Computed values

underdense amorphous InGaZnO4 of density 4.75 g/cm³, O atom (neighbours Ga at 1.84 Å (which has 4 O), Ga at 1.84 Å (4 O), In at 2.18 Å (5 O)), defect-free, melt-quenched sample 2, broadened by 1 eV, energy scale aligned to the experimental peak of ZnO | LAK with a full core hole on r²SCAN geometries (remark: not checked against measurements; a learned potential made the glass) | O K-edge peak absorption cross section (single peak): 0.98 Mb